Simulation summary

DFT (r2SCAN) predicts that stannite Cu2CdSnSe4 [I-42m] has a shear modulus of 22 GPa and a modulus of elasticity in tension of 59 GPa.

DFT (r2SCAN) gives BaK2O2 [P-3m1] a volume per atom of 21.2 Å3/atom.